Simulation summary

According to r2SCAN, CaZnGeO4 (I-4) has an E_form of -2.19 eV/atom. At the r2SCAN+rVV10 level, Li3AuS2 (Ibam) shows an E_form of -1.16 eV/atom. According to r2SCAN, Sc2Ir5GaB2 (P4/mbm) has an E_form of -0.91 eV/atom. At the PBEsol level, Ru2PtBe (P4mm) shows an E_form of -0.25 eV/atom.